Simulation summary

r²SCAN+rVV10 gives the reaction N-H* + TiBr4 → N-TiBr3* + HBr on a-Si₃N₄ slab terminated by NH₂ (4.3 nm⁻²) and NH (4.3 nm⁻²) (supercell area of 1.16 nm²) (remark: this method missed its lab check on barriers; includes a surface proton's move; its edge-sharing tetrahedra may be unusually reactive; one patch of a glass that a learned potential made; the saddle may be that of another motion; the slab has a lower form) an activation energy from the adsorbed state of 1.29 eV.

r²SCAN+rVV10 predicts that the reaction O-H* + Ru(dmpd)2 → O-Ru(dmpd)* + Hdmpd (Ru(dmpd)2 = bis(2,4-dimethylpentadienyl)ruthenium) on non-crystalline HfO₂ with 6.7 surface OH groups per square nanometer (supercell area of 1.19 nm²) (remark: this method missed its lab check on barriers; an approximate top, which may be no true saddle; one patch of a glass that a learned potential made; the saddle may be that of another motion) has an activation energy from the adsorbed state of 1.47 eV and a transition-state energy referenced to the reactants at infinite separation of -0.02 eV.

r²SCAN+rVV10 gives the reaction SiH(NMe2)3 → SiH(NMe2)2* + NMe2* (SiH(NMe2)3 = tris(dimethylamino)silane) on bare W(110) (1.13 nm² cell) (remark: this method missed its lab check on barriers) an activation energy from the adsorbed state of 0.20 eV and a transition-state energy referenced to the reactants at infinite separation of -2.09 eV.

rev-vdW-DF2//r²SCAN+rVV10 predicts that the etch step (*Si)2(*SiCl)SiCl + HCl(g) → (*Si)2SiCl2 + *SiHCl (HCl breaking the Si-Si dimer bond; biaxially strained by -2%) on Cl-terminated Si(100)-(2×1) (one Cl per dimer atom) (in-plane cell area of 1.14 nm²) (remark: r2SCAN+rVV10 missed its lab check on barriers) has an activation barrier relative to the adsorbed reactants of 1.67 eV, a ΔE‡ measured from the separated reactants of 1.51 eV, a reverse activation energy of 1.34 eV and an overall barrier height (largest energy of any state relative to any preceding state) of 1.67 eV.